## bare β-Si3N4(0001), surface N atom (bonded to 2 Si, and to C and Mo of the adsorbate; 0.3 Å below the adsorbate-free surface's top heavy atom) beside reacted Mo(CO)6 (split into C5MoO5 (on N and Si) and CO (on N and Si)), coverage 0.67 per nm²
r²SCAN ΔSCF on r²SCAN+rVV10 geometries results
remark: its lab check passed, but had no case like this; the surface is metastable, as it has a lower form; other products may be lower
N 1s core ionization energy (relative to the vacuum level of the surface with no adsorbate, calibrated using one experimental peak): 404.13 eV
N 1s chemical shift referenced to the substrate's own N 1s line: 1.49 eV
N 1s BE shift from the substrate line (initial-state part only): 1.79 eV
final-state component of the N 1s CLS (referenced to the substrate line): -0.30 eV